Computed values

PBEsol gives TmGeO in P63mc a PBEsol energy gap between non-f states at the valency found in the Hubbard-I limit of 0.4 eV.